Simulation summary

GaS multilayer of 4 layers with stacking sequence AbbA, BccB, CbbC, BccB, registry given bottom first, anions in caps; HSE06 on r2SCAN+rVV10 geometries (remark: not checked against measurements); share of the conduction band minimum on layer 1 from the bottom 7 %; share of the conduction band minimum on layer 2 from the bottom 35 %; share of the conduction band minimum on layer 3 from the bottom 42 %; share of the conduction band minimum on layer 4 from the bottom 15 %
diamond (C), S_C center, charge +1, spin 1/2, about C3v symmetry, nucleus: C with 4 C at 1.53 to 1.56 Å, 2.45 Å from the atom with the most spin, mean of 3 alike; DD-PBE0 on HSE06 geometries; isotropic ¹³C hyperfine coupling a 39.6 MHz; axial ¹³C hyperfine coupling b (A∥ = a + 2b) 1.13 MHz; net spin on the atom (in its Voronoi cell) 0.027 electrons
gaseous GaMe2(OCH2CF3), name: dimethyl(2,2,2-trifluoroethoxo)gallium; binary-encounter-Bethe (BEB) theory on G0W0 levels//ωB97X-D3(BJ) (remark: not checked against measurements); electron-impact ionization rate coefficient (Maxwellian electrons, kT = 2 eV) 2.2e-16 m³/s; electron-impact ionization rate coefficient (Maxwellian electrons, kT = 3 eV) 2.2e-15 m³/s; electron-impact ionization rate coefficient (Maxwellian electrons, kT = 5 eV) 1.7e-14 m³/s; electron-impact ionization rate coefficient (Maxwellian electrons, kT = 10 eV) 1e-13 m³/s
bare Pd(111), ordered monolayer of the thiol C8H18S (R-SH → RS* + ½ H2, R = octyl), 4.36 molecules per nm², 2 per cell; BEEF-vdW on rev-vdW-DF2 geometries (remark: this kind of calculation missed its lab check; r2SCAN+rVV10's magnetism here may be an artefact; such changes were mostly too negative); change in work function on coating -1.48 eV
the aqueous reaction CH3C(O)OOH + SiF2(OH)(CH3) → CH3COOH + SiF2(OH)(OCH3), undissociated molecules at 1 mol/L in pure water, no explicit solvent; ωB97M-V/C-PCM//B3LYP-D4 (remark: checked against only a few measurements); Gibbs energy of reaction at 25 °C -319.0 kJ/mol
water attack on cluster-modeled SiO₂ (SiF₃-OSi(OH)₃) with Si-O bond rupture in aqueous solution, with 1 more explicit water, in pure H2O, adduct-forming associative path; r2SCAN-D4/SMD//B3LYP-D4 (remark: this method missed its lab check); Gibbs energy of the reactant complex relative to the separated reactants (25 °C) 2.6 kJ/mol; Gibbs energy of the first transition state relative to the separated reactants (Si-O forms, 25 °C) 17.7 kJ/mol; Gibbs energy of the first intermediate relative to the separated reactants (adduct, 25 °C) 10.1 kJ/mol; Gibbs energy of the second transition state relative to the separated reactants (H transfer, 25 °C) 22.5 kJ/mol; Gibbs energy of the second intermediate relative to the separated reactants (adduct, 25 °C) 17.1 kJ/mol; Gibbs energy of the third intermediate relative to the separated reactants (adduct, 25 °C) 25.5 kJ/mol
GaF₃ bulk in R-3c, etch reaction GaF3(s) + 3 HBr(g) → GaBr3(g) + 3 HF(g); RPBE//r2SCAN+rVV10 (remark: only r2SCAN+rVV10 has a lab check's verdict); overall reaction energy per atom removed -0.37 eV
α-cristobalite SiO2(101) with 2.4 OSiMe3 and 2.4 OH per nm², loss peak (mostly the antisymmetric C-H stretch of CH3 bonded to Si) in the infrared difference spectrum (after less before, reacting groups only, field normal to the surface, 20 cm-1 line width) of the step O-H* + SiMe3(NMe2) → O-SiMe3* + HNMe2, 1.6 nm² cell; r2SCAN+rVV10 (remark: not checked against measurements; one of several forms of this termination; the product may have lower forms); infrared intensity lost (per cell, as that of one line of the same height) 1.1 km/mol
Cu in Fm-3m, V-N pair (V on Cu's site and interstitial N), 108-site supercell, 4.08 Å apart, sharing 1 host neighbour, N beside 6 Cu; RPBE on rescaled r2SCAN geometries (remark: not checked against measurements; may not be converged with the k-mesh); binding energy (positive if they attract) 0.023 eV
Hf(NEtMe)4 adsorbed on hydroxylated bixbyite In2O3(111), with 3.4 bridging OH per nm², coverage 0.56 per nm², intact; HSE06-D3//r2SCAN+rVV10 (remark: not checked against measurements; at best metastable, as a reacted form is lower in r2SCAN+rVV10; a bond of the surface opens); adsorption energy (negative if bound) -1.99 eV
orthorhombic Ba₄Ti₃O₁₀ (barium titanium oxide) in Fmm2; DFT (LDA) (remark: this method missed its lab check); calculated band gap 1.98 eV
HfO2 in Pca21, Al on Hf's site next to Ta on Hf's site, charge +1, spin 1/2, about C1 symmetry, nucleus: Hf with 7 O at 2.02 to 2.46 Å, 2.46 Å from the atom with the most spin; DFT-HSE06 (remark: the electron may be partly the host's own; the isotropic part lacks core polarization); isotropic ¹⁷⁷Hf hyperfine coupling a -9.02 MHz; axial ¹⁷⁷Hf hyperfine coupling b (A∥ = a + 2b) 0.31 MHz
Na on Zr's site in amorphous Ru50Zr50, mean over sites; DFT-r2SCAN (remark: a learned potential made the glass); Bader charge of Na 0.74 e; Bader volume of Na 7.7 Å³; magnetic moment of Na 0 μB; distance from Na to its nearest atom 2.73 Å
orthorhombic PtSi (platinum silicide) in Pnma, structure type MnP, lattice parameters b < a < c, [100] tensile test under uniaxial stress conditions; DFT-r2SCAN (remark: in r2SCAN the structure is unstable, or nearly so, even before it's strained); transverse strain (perpendicular to the load and to [010], at 12.5% tensile strain) -1.7 %; transverse strain (perpendicular to the load and to [010], at 13.8% tensile strain) -1.7 %; transverse strain (perpendicular to the load and to [010], at 15% tensile strain) -1.9 %
fluorine ingress at the (110) face of niobium, F coverage 1.6 atoms/nm², from the most stable surface site to the most stable subsurface site up to 2.15 Å deep; r2SCAN+rVV10 on rescaled rev-vdW-DF2 geometries (remark: not checked against measurements); overall barrier (without zero-point energy) 3.84 eV
fluorinated w-ZnO(101̄0), 11.9 F nm⁻², surface F atom (bonded to Zn, and to Hf of the adsorbate; 0.3 Å below the adsorbate-free surface's top heavy atom) beside intact adsorbed HfCl4, areal coverage of 0.75 per square nanometer; r2SCAN+rVV10 (remark: the surface is metastable, as it has a lower form; at best metastable, as a reacted form is lower; a bond of the surface opens); bond length F-Zn 2.14 Å; bond length F-Hf (to the adsorbate) 2.09 Å